First-principles data

r²SCAN+rVV10 predicts that a surface O atom (bonded to Ga and In, and to Zn of the adsorbate; 0.4 Å below the adsorbate-free surface's top heavy atom; one of 2 alike) beside the adsorbed product of the step O-H* + O-ZnEt* → (O)2Zn* + C2H6 (earlier: ZnEt2 binds at O-H and loses Et as C2H6) on amorphous InGaZnO4 with 6.9 OH per nm² (coverage 0.86 per nm²) (remark: one small patch, and a learned potential made the glass; the surface is metastable, as it has a lower form; the product may have lower forms) has an O–Ga bond length of 1.87 Å, an O–In bond length of 2.04 Å and an oxygen–zinc bond distance to the adsorbate of 2.00 Å.